Calculated properties

crystal & case & method & remark & resistance-area product [fΩ m²] & R̄ (incident from bottom Mo) [%] & average reflection probability of electrons arriving from the overlying CaSi$_2$ [%] & Landauer–Büttiker conductance per unit area [×10¹⁵ S/m²] \\
\hline
the bcc Mo(110) / R-3m CaSi2(11-20) junction & listed from the bottom up, matched at 10:1 surface cells, strained by up to 1.4%, each crystal's close-packed rows turned from the last one's by 1° & PBEsol + Landauer transport & the same calculation in r2SCAN missed its lab check on sharp joins of pure metals; an idealized interface; sensitive to the cell, as the crystal has few channels & 6.47 & 91.3 & 46.0 & 0.1061 \\